DFT results

Within r2SCAN+rVV10, wurtzite AlN co-doped with Ca (8.33% of cation sites) and Zr (8.33% of cation sites) (film orientation (0001), 0% biaxial strain, Al40Ca4Zr4N48 simulation cell, one quasi-random structure) (remark: not checked against measurements) is found to have a unit-cell edge length a of 3.207 angstrom and a unit-cell edge c of 5.048 angstrom.
Within harmonic transition-state theory on optB88-vdW//rev-vdW-DF2, the reaction MoI4* + SiI3* → MoI3* + SiI4* on Si-terminated tetragonal MoSi2(112) (remark: the same calculation in rev-vdW-DF2 missed its lab check on barriers; close to its periodic image, so may depend on the cell's size; only an estimate, as no saddle converged) is found to have a log10 of the forward rate constant in site⁻¹ s⁻¹ at 200 °C and unit coverages of 7.5, a log10 of the forward rate constant in site⁻¹ s⁻¹ at 300 °C and unit coverages of 8.5 and a log10 of the forward rate constant in site⁻¹ s⁻¹ at 400 °C and unit coverages of 9.1.
Within DFT (r2SCAN), an In atom (bonded to 5 O; to 6 O without the defect; 2.15 Å from the defect) at an O vacancy (charge 0; the missing O was bonded to 1 In, 1 Ga and 2 Zn; nearest metals Ga at 1.5 Å, Zn at 1.5 Å, In at 2.2 Å, Zn at 2.5 Å and Zn at 3.6 Å) in a-InGaZnO4 (cooling rate 3 K/ps) (remark: such values missed their lab check, which had only other elements; a learned potential made the glass) is found to have a quadrupole coupling constant C_Q of ¹¹⁵In of 122 MHz and a ηQ of 0.49.
Within optB88-vdW//rev-vdW-DF2, the reaction Al(CH3)3F* + MoF4* → Al(CH3)2F* + Mo(CH3)F4* on Mo(110) (remark: the same calculation in rev-vdW-DF2 missed its lab check) is found to have an ETS − EIS, with the reactants adsorbed separately as the initial state of 1.03 eV.
Within r2SCAN+rVV10, the band of the bend of SiH bonded to Ge and two Si (2 modes per cell) at the reacting site after the step GeH4(g) → GeH3* + H* (at the two atoms of one dimer (bare Si and bare Ge)) on Si(001)-(2×1) slab with the remaining surface sites passivated by hydrogen (2.4 nm² surface cell) (remark: not checked against measurements; this method's intensities are noisy on Si and Ge, and weak ones by twofold or more; the product may have lower forms) is found to have an IIR per cell (E ⊥ surface) of 0.7 km/mol.
A free-standing 1.71 nm thick (0001) film of Ru (space group P63/mmc) (8 atomic layers, with 7.9 O atoms/nm² adsorbed in an ordered layer on the top face) was studied in DFT (r2SCAN), where its adsorbate height h_O measured from the film's topmost atom equals 1.16 angstrom and its closest contact distance from adsorbed oxygen to any ruthenium atom equals 1.98 angstrom.
Within DFT (r2SCAN), Hg on Sn's site in rutile SnO2 (space group P42/mnm) (charge -2) is found to have a 2-atom average of the O net atomic charge (Bader) at 2.2 Å from the defect center of -1.22 e, a 4-atom average of the O net atomic charge (Bader) at 2.3 Å from the defect center of -1.26 e, a 2-atom average of the Sn net atomic charge (Bader) at 3.2 Å from the defect center of 2.58 e, a 4-atom average of the O net atomic charge (Bader) at 3.6 Å from the defect center of -1.29 e and a 3-atom average of the Sn net atomic charge (Bader) at 3.7 Å from the defect center of 2.57 e.
4H-SiC (P63mc) with Sb on 6.25% of the Si sites (3.0×10²¹ cm⁻³) (periodic array of neutral dopants, site beside 4 C (quasi-cubic), at the undoped r2SCAN lattice, site symmetry 3m, no spin-orbit coupling) was studied in LAK on r2SCAN geometries (remark: the same calculation in HSE06 missed its lab check; another form is close in energy, and other methods may prefer it), where its optical m* for n-type carriers equals 0.532 m_0 and its bare free-carrier plasmon energy equals 2.80 eV.
Within r2SCAN-D4//ωB97X-D3(BJ), the gas-phase reaction between TiF4 and SiCl2 yielding the insertion product Ti(SiCl2F)F3 (remark: the same calculation in ωB97M-V missed its lab check on activation energies; a lower saddle may exist) is found to have an activation enthalpy at 298 K relative to the separated reactants on the singlet surface of -12.1 kJ mol⁻¹.
the gas-phase dissociative electron attachment e⁻ + BiF5 → BiF4 + F⁻ was studied in ωB97M-V//ωB97X-D3(BJ) (remark: not checked against measurements; unsure, as CCSD(T) disagrees), where its thermochemical threshold at 0 K equals -0.82 eV.
Cl substituting for Si at the coincidence interface of tetragonal MoSi2(110) with Ta-terminated WC-type TaN(0001) (most stable site, one solute atom per 0.71 nm², matched at 4:9 surface cells, rotated by 0.1°, TaN strained by 2.8% and 2.5%) was studied in DFT (r2SCAN) (remark: an idealized interface, with no sites tried inside the TaN), where its shortest Cl–Ta interatomic distance involving the solute equals 2.35 angstrom, its shortest Cl–Mo interatomic distance involving the solute equals 2.43 angstrom, its shortest Cl–Si interatomic distance involving the solute equals 2.64 angstrom, its shortest Cl–N interatomic distance involving the solute equals 2.96 angstrom, its Bader charge of the Cl solute equals -0.87 e and its V_Voronoi of the Cl solute equals 15.0 Å3.
Ag replacing Si in quartz (silicon(IV) oxide) (space group P3_221) (charge 0, spin 1/2, about C2 symmetry, nucleus: Si with 4 O at 1.61 to 1.62 Å, 4.13 Å from the atom with the most spin, mean of 2 alike) was studied in DD-PBE0 on HSE06 geometries (remark: HSE06, which gave the structure, may spread the hole too far; the isotropic part lacks core polarization), where its ²⁹Si a_iso equals -1.72 MHz and its ²⁹Si anisotropic hyperfine parameter b (with A∥ = a + 2b) equals -0.45 MHz.
the gas-phase dissociative electron attachment e⁻ + HCOF → HCO + F⁻ was studied in B2GP-PLYP-D3(BJ)//ωB97X-D3(BJ) (remark: not checked against measurements), where its thermochemical threshold at 0 K equals 1.70 eV.
Within DFT (r2SCAN), the nitrogen dangling bond backed by two silicon atoms in the vicinity of the interface between a nitrided SiO2 film and (110)-oriented silicon (d = 0.2 Å into Si from interface 2, εF at EV of Si, vs. H2 molecules) (remark: one site in one model; not checked against measurements) is found to have a formation energy of the charge state -1 defect from the hydrogen-passivated site of 2.13 eV.
NH on the hydroxylated (0001) face of alpha-phase Al2O3 bearing 15.3 bridging OH nm⁻² (coverage 0.73 per nm², reacted: NH2 (with H from the surface, on O)) was studied in HSE06-D3//r2SCAN+rVV10 (remark: not checked against measurements; other products may be lower), where its ΔE_ads, reactive, from the gas phase (exothermic < 0) equals -2.10 eV.
Within hybrid DFT (HSE06), a Ge self-interstitial in diamond-cubic germanium (at the measured lattice, charge +1, spin 1/2, about Cs symmetry, nucleus: Ge with 4 Ge at 2.44 to 2.45 Å, 5.68 Å from the atom with the most spin, mean of 2 alike) (remark: this charge is never the stable one) is found to have a Voronoi atomic spin population ρ of 0.023 electrons, a site-projected net spin of s character (PAW sphere) of 0.004 electrons and a p contribution to the site's PAW-sphere spin magnetisation of 0.013 electrons.
the gas-phase reaction InH2F → InH + HF was studied in CCSD(T)//PBE0-D3(BJ) (remark: not checked against measurements), where its ΔrH(298 K) equals 62.9 kJ mol⁻¹.
Within ωB97M-V//r2SCAN+rVV10, the reaction Zn* + 2 F* + Si(CH3)3(OCH3)(g) → Zn vacancy + ZnF(OCH3)(g) + SiF(CH3)3(g) at a top Zn atom (originally bonded to 4 F and 1 O) on fluorinated wurtzite ZnO(10-10), with 11.9 F per nm² (1.34 nm² cell) (remark: r2SCAN+rVV10 missed its lab check on which materials etch; the surface is metastable, as it has a lower form) is found to have an overall reaction energy per removed atom of 2.55 eV.
the gas-phase reaction ZnMeI → ZnMe + I was studied in PBE0-D3(BJ), where its bond dissociation energy at 298 K (as an enthalpy) equals 331.8 kJ mol⁻¹ and its entropy of reaction at 298 K and 1 bar equals 127 J/(mol K).
the polar Pca2₁ phase of HfO2 with 9.38 cat.% Mn and compensating vacancies on 4.69% of O sites (zero pressure, single Hf29Mn3O61 SQS realization, lowest switching path found with all atoms free to move independently, 32 f.u.) was studied in r2SCAN+rVV10 (remark: the polar phase is strongly distorted), where its volume per cation at the transition state equals 33.32 Å3 and its theoretical band gap (at the transition state) equals 1.99 eV.
Within r2SCAN+rVV10, a Cl atom (bonded to Hf; accepting an H bond from N; one of 3 alike) of intact adsorbed HfCl4 on β-Si3N4(0001) termination carrying 6.0 NH2 + 6.0 NH per nm² (surface coverage 0.67 nm⁻²) is found to have a Cl–Hf bond length of 2.36 angstrom, a H···A contact length of the accepted hydrogen bond (D = N) of 2.59 angstrom and a height above the topmost non-hydrogen atom of the adsorbate-free surface of 2.1 angstrom.
the reaction Al(C2H5)(acac)* → Al(acac)* + C2H5* on Al/Ni-terminated NiAl(110) (acac: acetylacetonate) was studied in harmonic transition-state theory on r2SCAN+rVV10//rev-vdW-DF2 (remark: the same calculation in rev-vdW-DF2 missed its lab check on barriers), where its decadic logarithm of the forward rate coefficient in s⁻¹ at 200 °C equals 3.6, its decadic logarithm of the forward rate coefficient in s⁻¹ at 300 °C equals 5.1, its decadic logarithm of the forward rate coefficient in s⁻¹ at 400 °C equals 6.2 and its log10 of the reverse rate constant in s⁻¹ at 300 °C, per site at unit coverages equals 10.2.
gaseous RhCp(NCMe)⁻ (doublet, anion of: (acetonitrile)(cyclopentadienyl)rhodium) was studied in ωB97M-V//ωB97X-D3(BJ) (remark: spin-contaminated), where its ΔEel(doublet → quartet) equals 0.33 eV.
gaseous SCl3⁻ (singlet, anion of: sulfur trichloride) was studied in ωB97X-D3(BJ), where its zero-point vibrational energy equals 0.094 eV.
Within r2SCAN with HSE06 band edges + a polaron self-interaction correction, Cd replacing Hf in HfO2 (hafnium(IV) oxide) (space group Pca2_1) (remark: a charge may not be stable) is found to have a ZPL of the conduction-band-to-defect transition (initial charge state -1) of 4.92 eV, a relaxation energy for electron capture in charge state -1 of 1.06 eV, a mean phonon energy Eph for capture of an electron by the -1 charge state of 51 meV, a S (Huang–Rhys, lower bound) for e⁻ capture at q = -1 of 20.6, a classical electron capture barrier ΔEb (initial charge -1) of 3.54 eV and a luminescence band width at 300 K for capture of an electron by the defect with charge -1 of 0.63 eV.
single Ag atom on freestanding monolayer 1H-WS2 with one W and three adjacent S atoms removed from the upper face (adsorbed from above) was studied in r2SCAN+rVV10, where its q_Bader(Ag) equals 0.20 e, its Hirshfeld-partitioned spin magnetization on Ag equals 0.02 μB, its total magnetisation equals 1 μB, its minimum Ag–S separation equals 2.54 angstrom and its minimum Ag–W separation equals 2.74 angstrom.
the reaction CCHCHCHC(C)O* + O* → CCHCHCC(C)O* + OH* on the Ir(211) surface was studied in rev-vdW-DF2, where its C–H distance in the transition state, breaking bond equals 1.37 angstrom, its dTS(H-O), forming bond equals 1.31 angstrom, its TS imaginary mode frequency with a frozen slab (absolute value) equals 1557 1/cm, its net atomic Bader charges summed over the adsorbate in the transition state equals -1.50 e and its ZPE difference between transition state and initial state equals -0.17 eV.
ion-pair production in the gas phase (e + TiCl(OH) → TiCl⁺ + OH⁻ + e) was studied in B2GP-PLYP-D3(BJ)//ωB97X-D3(BJ) (remark: not checked against measurements), where its thermochemical threshold at 0 K equals 10.57 eV.
perovskite-type SrTiO3 in which zirconium replaces 1 of the titanium atoms in 4 formula units ((111)-oriented P1 film, misfit strain um = -2%, pseudocubic lattice vectors ordered a ≤ b ≤ c) was studied in PBEsol on r2SCAN+rVV10 geometries (remark: not checked against measurements; for one orientation of the dopants), where its average strontium Born charge along a equals 2.48 e, its mean Born charge of strontium in the b direction equals 2.52 e, its mean Sr Born charge Z* parallel to the c axis equals 2.59 e, its average zirconium Born charge along a equals 6.52 e, its mean Born charge of zirconium in the b direction equals 6.47 e and its mean Zr Born charge Z* parallel to the c axis equals 6.60 e.
A surface Ti atom (bonded to 5 N, and to C of the adsorbate; level with the adsorbate-free surface's top heavy atom) beside intact adsorbed 1,3-dimethylimidazol-2-ylidene on pristine TiN (100) facet (surface coverage 0.86 nm⁻²) was studied in r2SCAN+rVV10, where its minimum bond distance r_min(Ti–N) equals 2.13 angstrom, its maximum bond distance r_max(Ti–N) equals 2.14 angstrom and its bond length between surface Ti and adsorbate C equals 2.31 angstrom.
Within r2SCAN ΔSCF, an O atom (neighbours Ga at 1.84 Å (which has 4 O), Ga at 1.88 Å (3 O), In at 2.14 Å (5 O); 2.81 Å from the defect) at interstitial H (charge -1; as H on metal; nearest metals Ga at 1.5 Å, Ga at 2.8 Å, Ga at 3.1 Å, Ga at 3.3 Å and In at 3.4 Å) in amorphous In-Ga oxide (In:Ga = 1:5) (remark: not checked against measurements; a learned potential made the glass; usually not the lowest form at this charge; without the cell's charged background, about 0.2 eV higher per unit of positive charge) is found to have an O 1s chemical shift in binding energy, referenced to the average of all O sites in the defect-free film of -0.11 eV.
An O atom (bonded to 2 In and 1 Ga at 1.80 to 2.18 Å) in amorphous In-Ga oxide (In:Ga = 1:1) (defect-free, quenched sample 2) was studied in r2SCAN with semicore states (remark: such values missed their lab check; a learned potential made the glass; the sign means little, as η is near 1), where its ¹⁷O quadrupolar coupling constant C_Q equals 5.72 MHz.